[r2SCAN+U] orthorhombic Ni2PdO4 (Cmmm): bulk modulus = 144 GPa